We ran HSE06 (relaxed in HSE06) on H_i defect in amorphous In-W-Zn oxide, cation ratio In:W:Zn = 3:1:2 (remark: a learned potential made the glass; probably too shallow; leaves out levels buried in the valence band) and found that its standard deviation across sites of the occupied Kohn–Sham hydrogen level, in the -1 charge state is 0.25 eV. When amorphous indium yttrium oxide (In:Y = 5:1 in atomic ratio) with interstitial hydrogen is calculated with HSE (remark: a learned potential made the glass; probably too shallow; leaves out levels buried in the valence band), the standard deviation across sites of the occupied Kohn–Sham hydrogen level, in the -1 charge state is 0.16 eV.